crystal  symmetry  case  theory  remark  result
tetragonal Al6CrTi  P4/mmm  neutral Cr antisite on the Al site (next to 8 Al, 2 Cr and 2 Ti), 32-atom host supercell  PBEsol  -  density of states within about 0.4 eV of the Fermi level 0.567 states/eV per atom; spin polarisation near the Fermi level 10.02 %; net spin moment of the cell 6.936 μB; largest spin moment on one atom 1.728 μB
trigonal AlCu6Y2  P-3m1  -  HSE06  -  density of states within about 0.4 eV of the Fermi level 0.382 states/eV per atom
tetragonal IrLa2O5  I-4  N-for-O substitution (next to 1 Ir), substitution level 1/20  HSEsol  -  density of states within about 0.4 eV of the Fermi level 0.028 states/eV per atom; spin polarisation near the Fermi level -35.15 %; net spin moment of the cell 1 μB; largest spin moment on one atom 1.383 μB
tetragonal Mn2YB2  I4/mmm  Ga-for-B substitution, substitution level 1/10  r2SCAN  -  density of states within about 0.4 eV of the Fermi level 0.469 states/eV per atom; spin polarisation near the Fermi level -19.19 %; net spin moment of the cell 21.49 μB; largest spin moment on one atom 2.370 μB
rhombohedral Pd6Ba2BAs  R-3m  P-for-B substitution, substitution level 1/4  PBEsol  -  density of states within about 0.4 eV of the Fermi level 0.512 states/eV per atom
cubic SnRh6Sb  Fm-3m  In-for-Sn substitution, substitution level 1/4  TM  -  density of states within about 0.4 eV of the Fermi level 0.977 states/eV per atom
Sc2C  P-3m1  -  HSE06  -  density of states within about 0.4 eV of the Fermi level 0.547 states/eV per atom
SrFeCr2O8  P-3m1  -  r2SCAN  -  density of states within about 0.4 eV of the Fermi level 0.256 states/eV per atom; spin polarisation near the Fermi level -99.24 %; largest spin moment on one atom 3.783 μB
tetragonal Sn9Y2Mg  P4/mmm  Hf-for-Y substitution, substitution level 1/4  PBEsol  -  density of states within about 0.4 eV of the Fermi level 0.479 states/eV per atom
monoclinic TaTi3C  C2/m  O-for-C substitution, substitution level 1/6  HSE06  -  density of states within about 0.4 eV of the Fermi level 0.608 states/eV per atom
orthorhombic Al3W  Pmm2  -  HSE06  -  density of states within about 0.4 eV of the Fermi level 0.251 states/eV per atom
tetragonal Al3Ru4Ti  I4/mmm  Pt-for-Ru substitution, substitution level 1/16  MS-B86bl  -  density of states within about 0.4 eV of the Fermi level 0.608 states/eV per atom
alpha′-InAg3  Pm-3m  Si-for-In substitution, substitution level 1/8  r2SCAN+D3(BJ)-ATM  doubtful  density of states within about 0.4 eV of the Fermi level 0.308 states/eV per atom
trigonal PtIr2  P-3m1  -  HSE06  -  density of states within about 0.4 eV of the Fermi level 0.837 states/eV per atom
ZrVMo2N4  P2/m  -  HSE06  -  density of states within about 0.4 eV of the Fermi level 0.344 states/eV per atom
orthorhombic AuIrLa3  Cmcm  neutral missing Ir atom, 30-atom host supercell  OFR2  -  density of states within about 0.4 eV of the Fermi level 1.106 states/eV per atom